Computed values

GGA-PBEsol run on KInMoWO8 in #156 finished: V/N = 18 Å³ per atom